DFT results

formula, system, functional, remark, result
the gas-phase reaction Pt(CH2CHCH2)2 → PtH(CH2CHCH2) + CH2CCH2, -, RPBE//PBE0-D3(BJ), not checked against measurements, enthalpy of reaction at 298 K 210.3 kJ mol⁻¹
gas-phase reaction MoOCl4 + Si(OH)(OSiH3)3 → Mo(OSi(OSiH3)3)(OH)Cl4, second reactant: a molecular model of a lone silanol; surface modeled: silica, PW6B95-D3(BJ)//ωB97X-D3(BJ), not checked against measurements, ΔH_rxn at 298 K 7.3 kJ mol⁻¹
the gas-phase reaction SbH3 + HF → SbH2F + H2, -, PBE0-D3(BJ), not checked against measurements, "enthalpy of reaction at 298 K -7.8 kJ mol⁻¹; reaction entropy change at 298 K, 1 bar -9 J/(mol K)"
gas-phase reaction ZrCl3(NMe2) → ZrHCl3 + MeN=CH2, -, CCSD(T)//PBE0-D3(BJ), not checked against measurements, enthalpy of reaction at 298 K 233.4 kJ mol⁻¹
bimolecular metathesis of gaseous Si(CH3)3(N(CH3)2) and AlCl3 to gaseous SiCl(CH3)2(N(CH3)2) and Al(CH3)Cl2, -, CCSD(T)//ωB97X-D3(BJ), not checked against measurements, ΔH_rxn at 298 K 20.1 kJ mol⁻¹
the gas-phase reaction BMe2Et → BHMe2 + C2H4, -, CCSD(T)//PBE0-D3(BJ), not checked against measurements, enthalpy of reaction at 298 K 133.0 kJ mol⁻¹
gas-phase reaction Si(CH3)3(N(CH3)2) + Si(OH)(NH2)3 → Si(CH3)3(OSi(NH2)3) + HN(CH3)2, second reactant: a molecular model of a silanol on nitride; surface modeled: silicon nitride, PW6B95-D3(BJ)//ωB97X-D3(BJ), not checked against measurements, ΔH_rxn at 298 K -72.7 kJ mol⁻¹
exchange reaction MoO2Br2(g) + AlCl3(g) → MoO2BrCl(g) + AlBrCl2(g), -, PW6B95-D3(BJ)//ωB97X-D3(BJ), not checked against measurements, ΔH_rxn at 298 K 6.8 kJ mol⁻¹
the gas-phase silylation MoCl4 + SiHCl3 → Mo(SiCl3)Cl3 + HCl, -, PBE0-D3(BJ)//ωB97X-D3(BJ), not checked against measurements, ΔH_rxn at 298 K 63.9 kJ mol⁻¹
gas-phase protolysis Mo(CH2CHCH2)Cp(CO)2 + HCOOH → Mo(CH2CHCH2)(HCOO)(CO)2 + CpH, -, ωB97M-V//ωB97X-D3(BJ), this method missed its lab check on transition metals' reaction enthalpies, ΔH_rxn at 298 K 109.6 kJ mol⁻¹; Gibbs free energy of reaction at 100 °C and 1 bar 101.7 kJ mol⁻¹; Gibbs free energy of reaction at 200 °C and 1 bar 99.6 kJ mol⁻¹; Gibbs free energy of reaction at 300 °C and 1 bar 97.4 kJ mol⁻¹; Gibbs free energy of reaction at 400 °C and 1 bar 95.2 kJ mol⁻¹
exchange reaction ScCl3(g) + AlH(CH3)2(g) → ScHCl2(g) + Al(CH3)2Cl(g), -, PBE0-D3(BJ)//ωB97X-D3(BJ), not checked against measurements, ΔH_rxn at 298 K 49.4 kJ mol⁻¹
gas-phase ligand exchange Ir(MeCp)(chd) + AlH3 → IrH(chd) + AlH2(MeCp), "chd: 1,3-cyclohexadiene", PW6B95-D3(BJ)//ωB97X-D3(BJ), not checked against measurements, ΔH_rxn at 298 K 148.4 kJ mol⁻¹